First-principles data

With r²SCAN+D3(BJ)+SOC, we obtain for Ti3NbN [Pm-3m, No. 221] an electronic DOS in a window of about ±0.4 eV centered on the Fermi energy of 0.604 states/eV per atom.

Calculations on Ge2SiC [Pm] with DFT-HSE06 yield an electronic DOS in a window of about ±0.4 eV centered on the Fermi energy of 0.041 states/eV per atom.

With optB88-vdW, we obtain for the neutral Cu vacancy in MgSc4PtCu2 [R-3m, No. 166] (supercell size: 32 atoms) an electronic DOS in a window of about ±0.4 eV centered on the Fermi energy of 0.863 states/eV per atom.

With DFT-HSE06, we obtain for K substituting for Ti in Ti2Rh [I4/mmm, No. 139] (substitution level 1/18) an electronic DOS in a window of about ±0.4 eV centered on the Fermi energy of 0.494 states/eV per atom.

With DFT-r2SCAN, we obtain for Pt substituting for Ag (6-fold site) in LaAg5 [P6/mmm, No. 191] (substitution level 1/30) an electronic DOS in a window of about ±0.4 eV centered on the Fermi energy of 0.568 states/eV per atom.

Calculations on Se substituting for O (next to 4 Ca) in Ca2Ru2O7 [I4_1/amd, No. 141] (substitution level 1/28) with AM05 yield an electronic DOS in a window of about ±0.4 eV centered on the Fermi energy of 0.567 states/eV per atom.

With optB88-vdW, we obtain for BaCaRh6Ge4 [P6/mmm, No. 191] (remark: doubtful) an electronic DOS in a window of about ±0.4 eV centered on the Fermi energy of 0.478 states/eV per atom.

With r²SCAN-L, we obtain for BaSr4Ca4 [I4/mmm, No. 139] an electronic DOS in a window of about ±0.4 eV centered on the Fermi energy of 1.294 states/eV per atom.

With DFT (LDA), we obtain for YFeAl4 [Pmma, No. 51] an electronic DOS in a window of about ±0.4 eV centered on the Fermi energy of 0.502 states/eV per atom.

Calculations on Mn substituting for Mo in Mo2GaC MAX phase (substitution level 1/16) with DFT-HSE06 yield an electronic DOS in a window of about ±0.4 eV centered on the Fermi energy of 0.409 states/eV per atom, a degree of spin polarisation around E_F of -4.20 %, a total magnetic moment per cell of 3.89 μB and a largest single-site spin moment (m_max) of 3.720 μB.

Calculations on a neutral Y vacancy (next to 4 Sc and 8 Y) in MgY2Sc [P4mm] (32-atom cell) with HISS yield an electronic DOS in a window of about ±0.4 eV centered on the Fermi energy of 1.011 states/eV per atom.

Calculations on HfZrSbAs [P6_3mc, No. 186] with optB86b-vdW yield an electronic DOS in a window of about ±0.4 eV centered on the Fermi energy of 0.317 states/eV per atom.